Task: estimate the r2SCAN meta-GGA result for orthorhombic MnFeP2 [No. 26].
Answer: number of electrons in occupied 3d states per Mn atom 5.9, mean energy of the filled manganese 3d states measured from the Fermi level -2.78 eV, number of electrons in occupied 3d states per Fe atom 7.0, mean energy of the filled iron 3d states measured from the Fermi level -2.66 eV, number of electrons in occupied 3p states per P atom 3.6 and mean energy of the filled phosphorus 3p states measured from the Fermi level -5.14 eV

Task: estimate the HSE06 hybrid DFT result for KZrS2F [P21/m].
Answer: calculated VBM–CBM gap 2.6 eV

Q: What does r2SCAN+U+rVV10 give for rhombohedral CdMnBr4 [No. 166]?
A: The mean atomic spin moment of manganese including its induced spin density is 5 μ_B.

Q: What does r2SCAN+rVV10 give for monoclinic AsP [No. 10]?
A: The real part of the relative permittivity at 633 nm is 15 and the imaginary part of the dielectric function at 633 nm is 9.9.